Computed values

We ran PBEsol+D3 on an isolated sheet of ordered HgSbSe2.5S0.5 (remark: doubtful: it includes the strain energy of another functional's geometry) and found that its enthalpy of mixing from the two-dimensional end members HgSbS3 and HgSbSe3 of the same structure type is 1.552 meV per atom.